At the HISS level, the point defect V<sub>Ge</sub> in diamond-cubic germanium (M<sub>tot</sub> = 2 μ_B at q = -2, M<sub>tot</sub> = 1 μ_B at q = -3) (remark: the spin is unsure; such barriers missed their lab check, and real ones can be far lower) shows a non-radiative electron-capture barrier by Marcus theory, starting from charge state -2 of 0.08 eV and an E<sub>b</sub> (Marcus), hole capture, q = -3 of 1.18 eV.
According to r²SCAN-D4//ωB97X-D3(BJ), gaseous SiF3 (name: silicon trifluoride) (remark: not checked against measurements) has a vertical ionisation energy (VIE) of 10.72 eV, a vertical electron affinity EA_v of 1.41 eV and a vertical photodetachment energy of the anion of 2.90 eV.
According to transition-state theory on rev-vdW-DF2//r²SCAN+rVV10, the reaction Si(nBu)(OH)3 → Si(nBu)(OH)2* + OH* (Si(nBu)(OH)3 = butyltrihydroxysilane) on bare TiN(100) slab (1.16 nm² periodic slab, gas held at 10 Pa) (remark: this method missed its lab check on sticking probabilities; the product can fall back, so it assumes a further step that takes 1 s; with estimated vibrations) has a log10 of the net turnover frequency in s⁻¹ at 150 °C, neglecting competing reactions of -3.3, a log10 of the net turnover frequency in s⁻¹ at 250 °C, neglecting competing reactions of -3.6, a log10 of the net turnover frequency in s⁻¹ at 350 °C, neglecting competing reactions of -5.5 and a log10 of the net turnover frequency in s⁻¹ at 450 °C, neglecting competing reactions of -6.9.
At the HSE06-D3//r²SCAN+rVV10 level, SiMe3(NMe2) adsorbed on fluorinated monoclinic HfO2(-111), with 18.3 F per nm² (coverage 0.76 per nm², intact) (remark: not checked against measurements; the surface is metastable, as it has a lower form; a bond of the surface opens) shows an adsorption energy, negative when adsorption is favourable of -1.36 eV.